Calculated properties

| Crystal | Symmetry | Functional | Result |
|---|---|---|---|
| LiAg3Cl4 | C2/m | DFT (PBE) | minimum first-shell distance around Li 2.654 Å; longest Li–neighbour distance in the first coordination sphere 2.680 Å |
| cubic BaPtSi | P2<sub>1</sub>3 | DFT (PBE) | volume 25.4 Å^3/atom |